Calculations on the gas-phase reaction SiMe2(NMe2)2 → SiHMe2(NMe2) + MeN=CH2 with transition-state theory on r²SCAN-D4//PBE0-D3(BJ) (remark: not checked against measurements) yield a log10 of the high-pressure rate constant in s⁻¹ (200 °C) of -21.3, a log10 of the high-pressure rate constant in s⁻¹ (300 °C) of -15.3 and a log10 of the high-pressure rate constant in s⁻¹ (400 °C) of -11.1.